Computed values

CdZn2As2 (P-42m)
functional: GGA-PBEsol
cell volume per atom: 21.7 Å^3/atom

SbFeO$_{2}$F$_{2}$ (C2/c, monoclinic)
functional: BLYP+U
largest atomic spin magnetic moment: 4.387 μ_B